TPSSh run on CuNCO [P21/m] finished: calculated band gap = 3.99 eV
DFT-HSE06 run on rhombohedral BiAlO3 [R3c], +1% biaxial strain in the (11-20) plane, other dimensions held finished: calculated band gap = 4.25 eV
DFT-HSE06 run on Be₂Zn₂STe₃ [Pmm2, No. 25] finished: calculated band gap = 2.38 eV
DFT-PBEsol run on ErPdAs₂ [P4/nmm, No. 129] (remark: not the ground state) finished: calculated band gap = 0.00 eV
EV93 run on Ga₂O₃ [Pnma, No. 62], uniaxial strain ε = +0.75% along [100] finished: calculated band gap = 1.90 eV; vs experiment: unstrained Ga2O3 (β, C2/m): band gap 4.85 eV
DFT-HSE06 run on BaRa₂Ga₃Si₃H₃ [R3, No. 146] finished: calculated band gap = 1.12 eV
PBEsol+DMFT run on PbBi₃Fe₃TiO₁₂ [R3, No. 146] finished: calculated band gap = 2.44 eV
rev-vdW-DF2 run on SnTi₂Se₆ [C2/m, No. 12] finished: calculated band gap = 0.00 eV
DFT-HSE06 run on CoCu₃C₆N₆ [P3̄1m, No. 162] finished: calculated band gap = 4.26 eV
DFT-HSE06 run on Ga₆NP₄As [P3m1, No. 156] (remark: doubtful: the run may have ended in a false, metastable or unconverged electronic or spin state) finished: calculated band gap = 0.30 eV
DFT-HSE06 run on Mg₄LaGe₃ [P4/mmm, No. 123] finished: calculated band gap = 0.00 eV
DFT-r2SCAN run on RbTaP₂O₈ [C2/m, No. 12] finished: calculated band gap = 3.89 eV
DFT-PBEsol run on MnFe₂Si [P4/mmm, No. 123] finished: calculated band gap = 0.00 eV
DFT-HSE06 run on Ru3PtAl4 [Pmmm] finished: calculated band gap = 0.00 eV
HSE06+D3(BJ) run on C₇H₅Br₂NO₂ [P1̄, No. 2], uniaxial strain ε = +2% along [010] finished: calculated band gap = 3.68 eV
DFT-HSE06 run on AsSb₂Se₄ [R3̄m, No. 166] finished: calculated band gap = 0.00 eV